Computed values

Calculations on the (001) facet of Cu2NiSn [Cmcm, #63] (6.5 Å film) with DFT (r2SCAN) yield a work function of 4.60 eV.

Calculations on the (11-20) facet of AlBiInSb [R3m, #160] (9.2 Å film) with SCAN yield an E_vac − E_VBM of 4.69 eV.

Calculations on SrPd2BiP [I4mm] with DFT (LDA) (remark: doubtful: it includes the strain energy of another functional's geometry) yield a heat of formation of -0.68 eV/atom.

With DFT-PBEsol, we obtain for the (100) facet of titanium orthosilicate (TiSiO4) [Cmmm, #65] (9.4 Å film) an E_vac − E_VBM of 7.51 eV.

With Stillinger-Weber (force field), we obtain for CdHg2Te5Zn2 [Imm2, #44] an isotropic shear modulus μ (Hill approximation) of 18.16 GPa, a Hill-averaged Young's modulus of 48.32 GPa, a maximum phonon frequency at Γ (simulation cell) of 267.5 1/cm, a mixing enthalpy with respect to Imm2 Cd3Zn2Te5 and Imm2 Hg3Zn2Te5 of 0.030 meV per atom, a Poisson's ratio ν_H in the Hill approximation of 0.330 and a polycrystalline longitudinal elastic wave velocity v_l of 3.256 km/s.

With DFT-PBE, we obtain for gallium replacing tin (GaSn) (site 1 of 2) in MgO10Sn4Zn [Amm2, #38] (1 in 12) a substitution energy of 1.34 eV.

Calculations on the (100) facet of ScSi4Zr3 [Imm2, #44] (7.6 Å film) with DFT (LDA) yield a work function of 3.80 eV.

With DFT (LDA), we obtain for the (110) surface of TiSnS4 [Imma] (5.1 Å film) an E_vac − E_CBM of 5.43 eV.

With DFT-PBE, we obtain for Se substituting for S in a sheet of MoSTe (1 in 12) (remark: doubtful) an E_vac − E_VBM of 4.45 eV.

With DFT-PBEsol, we obtain for the (010) facet of Ga2InN3 [Imm2, #44] (20.0 Å film) an E_vac − E_VBM of 5.89 eV.

Calculations on an ultrathin sheet of yttrium chloride (YCl3) [C2/m, #12] (2 layers) with DFT (LDA) (remark: doubtful) yield a hole effective mass (harmonic mean over directions) of 2.735 mₑ.

As measured, SiO2 (amorphous) has an electron affinity of 0.9 eV (300 K, approximate). Calculations on the (110) surface of orthorhombic tridymite (SiO2) [C2221] (4.4 Å film) with hybrid DFT (HSE06) yield an E_vac − E_CBM of 2.40 eV.

Calculations on the (11-20) facet of silver gallium oxide (AgGaO2) [P3m1, #156] (4.8 Å film) with WC (remark: doubtful: the cells may differ in a second way, such as a distortion that only some of them made, so their differences needn't come from the stated change) yield an E_vac − E_VBM of 6.18 eV.

With DFT-PBE, we obtain for the (11-20) facet of NiAs-type chromium antimonide (4.0 Å film) a work function of 5.10 eV.

Calculations on ordered Sb2Se1.5Te1.5 [C2/m, #12] with DFT-PBE yield a heat of formation of -0.18 eV/atom.

Calculations on NiAs-type iron(II) selenide with DFT-PBE yield a magnetic moment of 1.18 μB per atom.